Simulation summary

compound, space group, method, remark, net magnetic moment [μB per atom]
magnesium niobium oxide (MgNb₂O₄), R3m, r²SCAN+rVV10, -, 0.0
3R-LiTiS2, R-3m, r²SCAN, -, 0.0
zinc platinum oxide (ZnPt₃O₆), Cmmm, r²SCAN+U, -, 0.0
intermetallic Ac₃ThBi₄, C2/m, r²SCAN, -, 0.0
sodium zinc fluoride (Na₂ZnF₄), Pbam, r²SCAN, -, 0.0
BeGaBSe4, I-4, r²SCAN+rVV10, -, 0.0
intermetallic DyCuAl₃, I4mm, GGA-PBEsol, 4f moments left out, 0.0
zirconium tungsten oxide (ZrW₃O₈), P3m1, r²SCAN+U, -, 0.0
YGeSi, Cmcm, r²SCAN, -, 0.0
Al₂TeS₄, I4/m, HSE06+D3, -, 0.0
terbium rhenium germanide (TbRe₄Ge₂), Cmmm, r²SCAN, 4f moments left out, 0.0
monoclinic LaTaO₄, -, r²SCAN, -, 0.0
Mg3B2, R-3m, r²SCAN+rVV10, -, 0.0
potassium cobalt sulfide (K₅Co₈S₁₀), P1, r²SCAN, -, 0.2
Be₂Ge₂As₃P, C2, r²SCAN, -, 0.0
K2AgAlAs2, Ibam, HSE, -, 0.0
Cu₃AlGeS₅, P2₁, r²SCAN, -, 0.0
lanthanum beryllium carbide (LaBe₂C₂), P4/mbm, r²SCAN, the magnetic order is undecided, 0.1
L12 La₃In, Pm3̄m, r²SCAN+rVV10, the magnetic order is undecided, 0.2
gallium molybdenum oxide (GaMo₂O₆), Pc, r²SCAN+U, -, 0.0
Rb₄LiSn₈TeI₂BrCl₁₆, P1, HSEsol, -, 0.0
Sc₃Os₃Ge₂Si, P6̄2m, r²SCAN, -, 0.0
In₄Se₂S₃, P3̄m1, GGA-PBEsol, -, 0.0
TiW₂O₆F₃, P3m1, GGA-PBEsol, -, 0.0
barium cadmium telluride (BaCdTe₂), I4̄2d, r²SCAN, -, 0.0
Sb₄Se₃, R3̄m, rev-vdW-DF2, -, 0.0
potassium cadmium bromide (KCdBr₃), R3̄, r²SCAN, -, 0.0
zinc tungsten nitride (ZnWN₂), P6₃/mmc, r²SCAN, -, 0.0
scandium vanadium boride (Sc₂VB₅), Cmcm, r²SCAN, -, 0.0
intermetallic BaAg₉, Cmmm, r²SCAN+rVV10, -, 0.0
Ag₂Ni₃Mn₃FePt(AsO₄)₂(PO₄)₄, C2, r²SCAN+U, -, 0.0
CsSbAs, Fmmm, r²SCAN+rVV10, -, 0.0